Calculated properties

- clean Si(100)-p(2×2) surface with asymmetric dimers, surface Si atom (bonded to 3 Si, and to N of the adsorbate; 0.5 Å below the adsorbate-free surface's top heavy atom) beside intact adsorbed EtNH2, coverage 0.85 per nm²: r2SCAN+rVV10 lower end of the Si–Si bond-length range 2.36 Å, largest bond length d(Si–Si) 2.41 Å, bond length between surface Si and adsorbate N 1.93 Å